DFT results

LAK run on trigonal Co-In-Cu compound CoIn₄Cu₅ in P3m1, #156 finished: magnetic moment = 0.17 μB per atom
DFT-HSE06 run on orthorhombic uranium iridium silicide UIrSi in Pnma, #62, +1.5% biaxial strain in the (001) plane finished: magnetic moment = 0.67 μB per atom
DFT-PBEsol run on cubic Ca-Mg-Co compound CaMgCo₄ in F-43m, #216, +1.5% uniaxial strain along [001], other dimensions held finished: magnetic moment = 0.93 μB per atom
DFT-HSE06 run on rhombohedral Pt-Mn compound Pt₃Mn₄ in R3, #146, at 20 GPa (remark: not the ground state) finished: magnetic moment = 2.46 μB per atom
AM05 run on orthorhombic manganese tin tantalum oxide MnSn₂TaO₈ in Imm2, #44 finished: magnetic moment = 0.33 μB per atom
r²SCAN+rVV10 run on monoclinic zirconium manganese nickel telluride ZrMnNi₄Te₆ in Pm, #6 (remark: doubtful) finished: magnetic moment = 0.12 μB per atom
DFT-PBEsol run on cubic BaSrScRuO₆ in F-43m, #216 (remark: not the ground state) finished: magnetic moment = 0.26 μB per atom
DFT (LDA) run on orthorhombic Fe-Co-Pd compound FeCo₃Pd₃ in Imm2, #44, at 12 GPa finished: magnetic moment = 1.26 μB per atom